First-principles data

r²SCAN predicts that Cd1 Pb1 Se2 (P4/mmm) (at a pressure of 1.5 GPa) has a D(E) averaged from about 0.2 eV below to about 0.2 eV above EF of 0.125 states/eV per atom.